DFT results

## CoAg2Cu5 (space group P3m1), -2.25% uniaxial deformation along [1-100]
GGA-PBE results
net magnetic moment μ: 0.20 μB per atom